First-principles data

| compound | system | theory | remark | energy barrier for hopping into an adjacent Nb vacancy [eV] |
|---|---|---|---|---|
| Pd_Nb in a-NbN | sample mean, one value per site | PBEsol on r²SCAN geometries | not checked against measurements; a learned potential made the glass; some hops end in hardly any well; only 2 sites gave a value; sites were chosen for an easy hop of the host's atom | 0.08 |